DFT results

Within r²SCAN, YbNi2Si2 (I4/mmm) is found to have a N(E_F) of 1.10 per eV per atom.
Within r²SCAN, ScPd2Al (P63/mmc) is found to have a N(E_F) of 0.68 per eV per atom.
Within r²SCAN, AlFeU (Amm2) is found to have a N(E_F) of 1.12 per eV per atom.
Al2IrNiFe2Mn2 (P-4m2) was studied in r²SCAN, where its N(E_F) equals 0.60 per eV per atom.